{"compound": "CaPr2Si2", "space_group": "P4/mbm", "method": "r2SCAN meta-GGA", "electron-phonon resistivity at 300 K [μΩ·cm]": 68.2}